Compound  Symmetry  Case  Functional  Remark  ⁵⁵Mn isotropic hyperfine coupling constant [MHz]  Uniaxial hyperfine parameter b of manganese-55 (defined by A∥ = a + 2b) [MHz]
wurtzite GaN  No. 186  (Mn(Ga) + Li(Ga)) complex, charge +1, spin 1/2, about Cs symmetry, nucleus: Mn with 4 N at 1.72 to 1.83 Å, part of the defect and with the most spin  r2SCAN on HSE06 geometries  transition-metal guests' couplings missed their lab check; the ground state is unsure; may not be the lowest state of this charge; may be spin-contaminated; the orbital term is left out, and may be large  -119  -36.2
HfZrO4  Pc  Mn on Hf's site, polar orthorhombic phase, Hf and Zr in alternate (001) planes, charge 0, spin 3/2, about C1 symmetry, nucleus: Mn with 6 O at 1.85 to 2.06 Å, part of the defect and with the most spin  HSE  transition-metal guests' couplings missed their lab check; the orbital term is left out, and may be large  -124  6.35
MgO  Fm-3m  Mn on Mg's site, charge +2, spin 3/2, about Oh symmetry, nucleus: Mn with 6 O at 1.93 Å, part of the defect and with the most spin  PBEsol on HSE06 geometries  transition-metal guests' couplings missed their lab check; the orbital term is left out, and may be large  -119  0.00
3C-SiC  F-43m  Mn on Si's site, 3C polytype, charge 0, spin 3/2, about Cs symmetry, nucleus: Mn with 4 C at 1.97 to 1.99 Å, part of the defect and with the most spin  PBEsol on HSE06 geometries  transition-metal guests' couplings missed their lab check; the orbital term is left out, and may be large  -60.9  16.2